| compound | space group | system | method | remark | average electron effective mass [m0] |
|---|---|---|---|---|---|
| MgZn3Si4N8 | P1 | - | r²SCAN | - | 0.34 |
| Al8Te3Se3S2 | Pm | - | PBE+D4 | - | 0.56 |
| ordered WSe1.5Te0.5 | C2/m, no. 12 | 2D slab, 2-layer stack | GGA-PBE | - | 0.64 |
| Al4TeSSe2 | P3m1, no. 156 | - | DFT-LDA | - | 0.44 |
| ScHO2 | Cmc21 | sheet, 2 layers | vdW-DF-cx | doubtful | 1.37 |
| Al8C4S3O | R3m | - | PBE+D2 | - | 0.34 |
| alpha-thorium orthosilicate | - | - | r²SCAN | doubtful | 1.49 |
| GaAlSc2O6 | Cm, no. 8 | - | SCAN | - | 0.56 |
| Ga7AlC2O8 | P1, no. 1 | - | GGA-PBEsol | - | 0.29 |
| Ag3NaC2O6 | P-3m1, no. 164 | - | GGA-PBE | - | 0.49 |
| MoZrTeO8 | P3m1, no. 156 | - | PBE+D3(BJ) | doubtful | 3.76 |
| In3Ga2P3As2 | Imm2 | - | GGA-PBEsol | doubtful: the gap is so narrow that the bands may be inverted | 0.03 |
| RbKCs2S6 | Cm, no. 8 | - | PBEsol+D3 | - | 0.61 |
| Ga2InP2As | Imm2, no. 44 | - | PBE+D4 | - | 0.04 |
| GaInSeTe | C2, no. 5 | - | DFT-LDA | - | 0.54 |
| GeSb2Se4 | R3m, no. 160 | - | rev-vdW-DF2 | doubtful: the gap is so narrow that the bands may be inverted | 0.15 |
| mercury thioindate thiospinel | - | - | PBE+D3(BJ) | - | 0.07 |
| Na2Se3 | Cmc21 | - | DFT-LDA | - | 0.27 |
| ScSbSe2Te | R3m, no. 160 | - | PBE+D3(BJ) | - | 0.55 |
| Sn2GeSeTe2 | P3m1, no. 156 | - | GLLB-SC | - | 0.31 |
| HfSSe | C2/m, no. 12 | 2D slab, 2-layer stack | r²SCAN+rVV10 | - | 0.51 |
| AlInSc3N5 | I4mm, no. 107 | - | GGA-PBE | - | 0.26 |
| ZrHfSiGeO8 | I-4m2, no. 119 | - | GGA-PBE | - | 0.76 |
| Zn6SeSTe4 | C222, no. 21 | - | PW91 | - | 0.09 |
| ZnCd2MgS4 | I-4, no. 82 | - | GGA-PBEsol | - | 0.17 |
| 2H-lead diiodide | - | - | PBE+D3(BJ) | - | 0.32 |
| ZrHfSr2S5O | Cm, no. 8 | - | GGA-PBE | - | 0.35 |
| Zn3Hg2SeTe4 | Imm2, no. 44 | - | PBE+D3 | - | 0.05 |
| Si6Sn5Ge | P31m, no. 157 | - | r²SCAN | doubtful | 0.26 |
| Al2GaSbAs2 | F222, no. 22 | - | GGA-PBE | - | 0.06 |
| Li8PNH2 | I-4, no. 82 | - | GGA-PBEsol | - | 0.40 |
| ordered Ba0.75Sr0.25Cl2 | Pm-3m, no. 221 | - | DFT-LDA | - | 0.44 |